Simulation summary

Calculations on rutile (titanium(IV) oxide) ((001) in-plane biaxial strain of +2.4%) with HSE03 yield a calculated band gap of 3.07 eV. When unstrained TiO2 (rutile, P42/mnm) is measured, the band gap is 3.03 eV (single crystal, at low temperature, 2pxy exciton peak at same energy, photoabsorption).

With GGA-PBE, we obtain for a sheet of Hf3VS8 a magnetic moment of 0.08 μB per atom.